First-principles data

| compound | space group | case | theory | remark | result |
|---|---|---|---|---|---|
| alpha-quartz SiO2 | P3221 | C on Si's site next to Ge on Si's site, charge +1, spin 1/2, about C1 symmetry, nucleus: Si with 4 O at 1.61 to 1.62 Å, 4.17 Å from the atom with the most spin | DD-PBE0 on HSE06 geometries | - | Voronoi atomic spin population ρ 0.000 electrons |
| gas-phase reaction PMe2 → PMe + Me | - | - | ωB97M-V//PBE0-D3(BJ) | - | bond dissociation enthalpy, ΔH_298 291.8 kJ/mol; free energy change ΔG for the reaction at 298 K, 1 bar 248 kJ/mol; free energy change ΔG for the reaction at 500 K, 1 bar 219 kJ/mol; free energy change ΔG for the reaction at 700 K, 1 bar 189 kJ/mol |
| H interstitial in amorphous In-Ga-Zn-O (In:Ga:Zn = 1:2:1) | - | H bound to In/Ga at 1.75/1.81 Å, q = -1, no O closer to H than the one at 2.19 Å | r2SCAN | a learned potential made the glass; this method's wavenumbers just missed their lab check | maximum harmonic vibrational wavenumber of H 1809 cm⁻¹; Bader charge of the hydrogen atom -0.41 e |
| clean (110) surface of molybdenum | - | reaction Mo(C6H6)2 → C12H11Mo* + H* (by C-H scission) at a full inhibitor layer of acetylacetone (enol) (bound by Hacac → C5H7O2* + ½ H2; 3.3 per nm²), surface cell area 1.54 nm² | r²SCAN+rVV10 | a spectator ligand has slipped on or left its metal | C–H distance of the forming or breaking bond in the activated complex 1.50 Å; H–Mo distance of the forming or breaking bond in the activated complex 1.88 Å; C–Mo distance of the forming or breaking bond in the activated complex 2.33 Å |
| O-site F dopant in low-density a-InGaZnO4 (4.75 g/cc) | - | charge -1, as a fluoride ion, with two electrons trapped near it, with F bonded to Ga at 1.84 Å, Zn at 2.00 Å | r2SCAN | a learned potential made the glass; in a larger cell the conduction band may take its electrons | harmonic wavenumber of the highest localised defect vibration (host immobilised) 507 cm⁻¹; AIM charge q(F) of that atom -0.78 e |
| interstitial H atom near the interface of a SiO2 layer on Si(111) | - | z = 0.1 Å into a-SiO2 (z = 0 at interface 2), nearest bonded atoms 2 Si at q = +1 and 1 Si at q = -1 | HSE06 | one site in one model | total spin magnetisation in charge state -1 0.00 μ_B; nearest-neighbor distance of the H atom, to Si, charge state -1 1.502 Å; q_IAO(H), charge state -1 -0.15 e |
| W | Im-3m | jump of one solute Ag atom into a neighboring W vacancy, 2.74 Å jump with fractional vector 0.5, 0.5, 0.5 | PBEsol | not checked against measurements | energy barrier Eb 0.62 eV |
| RuO4 on bare θ-TaN(0001) with an Ta outermost layer | - | undissociated, 1.12 molecules/nm² | r²SCAN+rVV10 | this method missed its lab check; partly dissociated, with a bond stretched by over 18%; the surface is metastable, as it has a lower form; at best metastable, as a reacted form is lower in r2SCAN+rVV10 | adsorption energy, defined as E(adsorbate/surface) − E(surface) − E(free adsorbate) -10.16 eV |